Simulation summary

formula  space group  case  theory  work function [eV]
AuI  Cmcm, No. 63  (100) facet  r²SCAN+rVV10  5.27